{"compound": "LiSbF6 (lithium hexafluoroantimonate)", "space_group": "Fm-3m, #225", "system": "(100) facet", "method": "r2SCAN+rVV10", "χ (semilocal DFT) [eV]": 4.82, "ionization energy (IE) calculated with a semilocal XC functional [eV]": 10.91}
{"compound": "Cu2GaAlSe4", "space_group": "I-4", "system": "(101) surface", "method": "r2SCAN+rVV10", "χ (semilocal DFT) [eV]": 4.17, "ionization energy (IE) calculated with a semilocal XC functional [eV]": 5.18}
{"compound": "AgInSnSe4", "space_group": "I-4, #82", "system": "(110) facet", "method": "r2SCAN+rVV10", "remark": "a learned potential puts a cut that couldn't be used 0.12 J/m² lower", "χ (semilocal DFT) [eV]": 4.69, "ionization energy (IE) calculated with a semilocal XC functional [eV]": 5.79}
{"compound": "Ba3SiO", "space_group": "Pnma, #62", "system": "(100) facet", "method": "r2SCAN+rVV10", "χ (semilocal DFT) [eV]": 1.36, "ionization energy (IE) calculated with a semilocal XC functional [eV]": 1.78}